Simulation summary

At the PBE0-D3(BJ)//ωB97X-D3(BJ) level, the gas-phase dissociative electron attachment e⁻ + MgH(vinyl) → Mg(vinyl)⁻ + H (remark: not checked against measurements) shows a 0 K thermochemical threshold energy of 1.85 eV.
At the rev-vdW-DF2 level, W adatom on free-standing monolayer 2H-MoS₂ (remark: the same atoms are lower as another defect; not checked against measurements) shows a binding energy of the free neutral atom to the sheet (positive if bound) of 3.07 eV.
According to DFT (LDA), w-GaN:Gd with Gd at 8.33% of cation sites ((0001) film at 0% biaxial strain, one quasi-random Ga44Gd4N48 cell) (remark: not checked against measurements) has a static dielectric constant perpendicular to c at fixed strain of 10.41 and a static k value along c at fixed strain of 11.83.
At the HSE06 on r2SCAN geometries level, Ga-site Ti at the (111) ISF in gallium(III) nitride (GaN) (F4̄3m) (charge +1) (remark: not checked against measurements) shows a dopant segregation energy at the site closest to the fault plane, taken from the side of the polar fault with the lower dopant energy, negative values meaning segregation is favored of 0.038 eV and a dopant segregation energy at the most favorable site near the fault, taken from the side of the polar fault with the lower dopant energy, negative values meaning segregation is favored of -0.028 eV.
According to PBE0-D3(BJ)/SMD//B3LYP-D4, the aqueous reaction NH3 + SiCl(SiH3)3 → HCl + Si(NH2)(SiH3)3 (undissociated molecules at 1 mol/L in pure water, no explicit solvent) (remark: checked against only a few measurements) has a G(products) − G(reactants) at 25 °C of 58.5 kJ/mol.
According to r2SCAN ΔSCF on r2SCAN+rVV10 geometries, an F atom (in F5Mo; bonded to Mo, and to Ti of the surface; F-Mo 2.21 Å, F-surface Ti 1.92 Å) of reacted MoF6 (split into F5MoO (with O from the slab, on Ti) and F (on Ti)) on hydroxyl-covered anatase TiO₂(001) with a terminal OH density of 4.7 × 10¹⁴ cm⁻² (coverage 0.78 per nm²) (remark: its lab check passed, but had no case like this; the real surface's full reconstruction is left out; other products may be lower) has a binding energy Eb of the fluorine 1s level with respect to the vacuum level of the surface without adsorbates (calibrated to one measured line) of 690.80 eV.
At the r2SCAN+rVV10 level, a shorted capacitor of polar (Pca21) HfO2 (001) between Al(111) electrodes (8 cation planes thick, fcc Al strained to fit the film, abrupt single-domain model, polarization counted from cubic fluorite, planes counted from the interface that the polarization points away from) (remark: not checked against measurements; the electrode is strained by up to 7.3%) shows a DOS(EF) of cation plane 1 of 0.073 per eV per cation, a DOS(EF) of cation plane 2 of 0.0036 per eV per cation, a DOS(EF) of cation plane 3 of 0.00023 per eV per cation, a DOS(EF) of cation plane 4 of 2.3e-05 per eV per cation, a DOS(EF) of cation plane 5 of 5.6e-05 per eV per cation and a DOS(EF) of cation plane 6 of 0.00079 per eV per cation.
At the DFT-HSE06 level, the Si_{In}–Oᵢ center in cubic indium sesquioxide (charge 0, spin 1/2, on the In site with 6 O at a mean 2.19 Å, about C1 symmetry, nucleus: In with 6 O at 2.07 to 2.28 Å, 2.07 Å from the atom with the most spin) (remark: this charge is never the stable one) shows a ¹¹⁵In nuclear quadrupole coupling constant of 160 MHz, a quadrupolar asymmetry parameter ηQ of 0.89, a spin density integrated over the atom's Voronoi cell of -0.005 electrons, an atomic s spin population ρs (PAW sphere) of -0.004 electrons and a p-projected spin magnetization within the atom's PAW sphere of -0.006 electrons.
According to HSE06 on r2SCAN geometries, InP (space group F-43m) doped with 6.1×10²⁰ cm⁻³ Te occupying 3.12% of the P sublattice (periodic array of neutral dopants, at the undoped r2SCAN+rVV10 lattice, no spin-orbit coupling) (remark: not checked against measurements) has a Fermi level position above the conduction band edge of the undoped host in the rigid-band approximation (RBA) at the same electron count of 0.979 eV and a density of states at the Fermi energy for a rigid-band model of the pristine host with equal electron density of 3.7e+21 per eV per cm³.
According to optB88-vdW//rev-vdW-DF2, SiH₃SiH₂ adsorbed on Si-terminated C54 TiSi₂(111) with 8.8 × 10¹⁴ atoms/cm² of predeposited Si (1.36 nm² cell) (remark: the same calculation in rev-vdW-DF2 missed its lab check on clean surfaces) has a formation energy relative to SiH₄(g) and H₂(g) of -0.67 eV and a ΔE_ads relative to the clean surface (positive = weaker adsorption) of -0.19 eV.
According to rev-vdW-DF2, NbH3 adsorbed on Si-terminated NbSi2(10-12) (remark: the surface itself rearranges) has a minimum adsorbate–surface Nb–Si distance of 2.53 Å, a shortest bond from adsorbate Nb to surface Nb of 2.69 Å, a minimum adsorbate–surface H–Nb distance of 1.93 Å and a longest intra-adsorbate Nb-H bond length of 2.08 Å.
According to DFT-r2SCAN, a Ga atom (bonded to 4 O; 3.18 Å from the defect) at interstitial H (charge -1; as H on metal; nearest metals Ga at 1.5 Å, Ga at 2.5 Å, In at 2.5 Å, Ga at 3.0 Å and Ga at 3.2 Å) in amorphous In-Ga mixed oxide with a molar In-to-Ga ratio of 1:5 (remark: not checked against measurements; a learned potential made the glass; usually not the lowest form at this charge; includes a lasting rearrangement of the glass; without the cell's charged background, about 0.2 eV higher per unit of positive charge; with the core hole its sign may differ) has a Ga 1s binding energy shift in the initial-state approximation, relative to the Ga mean in the pristine film of 0.22 eV and an initial-state contribution to the Ga 1s binding energy shift, referenced to the same atom with no defect present of 0.01 eV.
According to transition-state theory on rev-vdW-DF2//r2SCAN+rVV10, (2,4-dimethylpentadienyl)(ethylcyclopentadienyl)ruthenium adsorbed on a full inhibitor layer of 3-hexyne (bound by hexyne → C6H9* + ½ H2; 2.8 per nm²) on TiN (100), bare (1.78 nm² cell) (remark: not checked against measurements; with estimated vibrations) has an activation energy of non-dissociative desorption at 250 °C (Arrhenius) of 0.63 eV, a lg(k_des/s⁻¹), molecular desorption, T = 150 °C of 11.4 and a lg(k_des/s⁻¹), molecular desorption, T = 250 °C of 12.8.
According to r2SCAN+rVV10, 4H-SiC(0001), with one H on each top Si atom, after adsorbing 1.0 HF per nm² (0.98 nm² cell) (remark: a rebuilt layer, which a real surface needn't reach; on the hexagonally stacked one of this polytype's two terraces; this method missed its lab check on level shifts) has a VBM of the upper half of the slab vs. vacuum of -6.52 eV and a LUMO energy of the top half of the slab with respect to the vacuum level of -3.47 eV.
According to r2SCAN-D4/SMD//B3LYP-D4, the aqueous oxidation of the Si-H bond of SiH2(SiH3)-H (a cluster model of silicon) by peracetic acid (3 further explicit waters, etchant at 1 mol/L, multistep oxidation) (remark: this method missed its lab check) has a Gibbs free energy of the reactant complex relative to the separated reactants at 25 °C of 25.3 kJ/mol, a G_rel of the 1st TS (forming Si–O bond, 25 °C, zero at separated reactants) of 117.6 kJ/mol, a G_rel of the intermediate (adduct, 25 °C, separated reactants as reference) of 94.7 kJ/mol, a ΔG(TS2) vs. separated reactants (O–H formation, Si–H and O–O scission, H transfer, 25 °C) of 100.8 kJ/mol and a product-complex free energy at 25 °C, referenced to the free reactants of -385.8 kJ/mol.
At the PBE0-D3(BJ) level, the gas-phase reaction Ca(NMe2)2 → CaH(NMe2) + MeN=CH2 (remark: not checked against measurements; the saddle lies below the separated products) shows a single-step barrier height in enthalpy at 298 K of 99.1 kJ/mol and an activation entropy ΔS‡ at T = 298 K and p = 1 bar for a single step of 7 J/(mol K).